Calculated properties

DFT (r2SCAN) predicts that ordered GdNiSn$_{0.5}$Ge$_{0.5}$ (space group P$\bar{6}$m2) (superlattice, 1/1 stacking) has a net magnetization of 2.37 Bohr magnetons per atom.
DFT (r2SCAN) gives HoOH (space group F$\bar{4}$3m) a net magnetization of 1.33 Bohr magnetons per atom.
GAM predicts that Ti$_3$Mn$_3$O (space group P31m) (superlattice, 1/1 stacking) has a net magnetization of 1.21 Bohr magnetons per atom.
Experimentally, Fe0.2Co0.8 (alloy) has a saturation moment per atom of 1.95 μB. TASK gives FeCo$_4$ (space group I4/m) a net magnetization of 2.01 Bohr magnetons per atom.
DFT (PBEsol) predicts that LaYCo$_2$Bi$_4$ (space group P4mm) (superlattice, 1/1 stacking) has a net magnetization of 0.23 Bohr magnetons per atom.
DFT (PBEsol) predicts that Fe2Pd4CuAg (space group P4/mmm) (2 + 2 superlattice) has a net magnetization of 0.88 Bohr magnetons per atom.
vdW-DF2 predicts that Fe$_3$CoPdPt (space group P2/m) (superlattice, 2/2 stacking) has a net magnetization of 1.73 Bohr magnetons per atom.
DFT (r2SCAN) predicts that MnRuP$_4$ (space group P2/m) has a net magnetization of 0.17 Bohr magnetons per atom.
DFT (PBEsol) gives ordered NbCo$_2$Al$_{0.5}$Ga$_{0.5}$ (space group P4/mmm) (superlattice, 1/1 stacking) a net magnetization of 0.50 Bohr magnetons per atom.
Experiment gives Ni0.75Pt0.25 (alloy) a saturation moment per atom of 0.44 μB. TASK predicts that PtNi3 (space group P63/mmc) has a net magnetization of 0.74 Bohr magnetons per atom.
DFT (r2SCAN) predicts that Co$_4$Ag$_2$AlSn (space group P4/mmm) (superlattice, 1/1 stacking) (remark: doubtful: it relaxed to a cell whose proportions differ from the given one's by over 8%) has a net magnetization of 0.72 Bohr magnetons per atom.
hybrid DFT (HSE06) predicts that CsErS$_2$ (space group R$\bar{3}$m) has a net magnetization of 0.75 Bohr magnetons per atom.
DFT (r2SCAN) predicts that KRbGd2Se2S2 (space group Pm) (2 + 2 superlattice) has a net magnetization of 1.75 Bohr magnetons per atom.
DFT (LDA) predicts that VC (space group P6$_3$/mmc) (remark: doubtful) has a net magnetization of 0.00 Bohr magnetons per atom.
DFT (r2SCAN) gives MnNi$_2$Pd$_2$Cu$_3$ (space group P4mm) (superlattice, 1/1 stacking) a net magnetization of 0.60 Bohr magnetons per atom.
PBEsol+SOC gives SmAgPb (space group P63mc) a net magnetization of 1.89 Bohr magnetons per atom.